DFT results

clean m-ZrO2(-111), I atom (bonded to Zr of the surface; accepting an H bond from O) of reacted HI (split into I (on Zr) and H (on O)), coverage 0.75 per nm² | r2SCAN+rVV10 (remark: other products may be lower) | r(I_ads–Zr_surf): 3.00 Å | accepted H-bond length (H···acceptor, O donor): 2.89 Å | Δz above the uppermost heavy atom of the adsorbate-free surface: 1.4 Å